* PbSn2La (space group P4/mmm, no. 123): PBE (remark: doubtful: the average over energy may be far from the value at the Fermi level itself, and can even change the other way) average DOS within approximately ±0.4 eV of the Fermi level 0.604 states/eV per atom
* CsSeO4(0 0 1) surface (space group I41/amd, no. 141), 14.6 Å slab: r²SCAN average DOS within approximately ±0.2 eV of the Fermi level 1.371 states/eV per atom